First-principles data

Task: estimate the MS0 result for YSc2InN4 in P4mm (+2.25% biaxial strain in the (001) plane).
Answer: calculated smallest direct gap 0.971 eV

Q: What does WC give for SnGe₅ in P6₃mc, no. 186 (remark: doubtful: it includes the strain energy of another functional's geometry)?
A: The enthalpy of formation is 0.1 eV per atom.